According to PET-MAD-S 1.6 (machine-learned potential), MgCu₂SiSeTe₃ (Cm) (+1.5% biaxial strain in the (001) plane) (remark: without LO-TO splitting) has an ω_max(Γ) of 361 cm⁻¹.

According to r2SCAN meta-GGA, ordered In₁.₅Al₀.₅S₃ (R3) (remark: without LO-TO splitting) has an ω_max(Γ) of 356 cm⁻¹.

At the DFT (PBEsol) level, α-MgH₂ (P4₂/mnm) (remark: without LO-TO splitting) shows an ω_max(Γ) of 1485 cm⁻¹.

At the r2SCAN+D3(BJ) level, ordered In₁.₅Al₀.₅Se₃ (Cm) (remark: without LO-TO splitting) shows an ω_max(Γ) of 443 cm⁻¹.

According to DFT (PBEsol), PdAl2Se4 (I-42m) (remark: without LO-TO splitting) has an ω_max(Γ) of 396 cm⁻¹.

At the SevenNet-0 (machine-learned potential) level, ZrAgZn (P-6m2) (remark: without LO-TO splitting) shows an ω_max(Γ) of 181 cm⁻¹.

According to DFT (PBEsol), K₂NbRuO₆ (P4/mmm) (remark: doubtful; without LO-TO splitting) has an ω_max(Γ) of 799 cm⁻¹.

According to DFT (PBEsol), GeSn2 (P3m1) (remark: without LO-TO splitting) has an ω_max(Γ) of 219 cm⁻¹.